## Al7InN8 [Cm, No. 8], Ba incorporated on the In sublattice, ordered phase of the alloy
DFT-HSE06 results
distance between Ba and its nearest neighbor N in the -1 charge state: 2.37 angstrom
off-centre displacement of the Ba atom at charge -1: 0.18 angstrom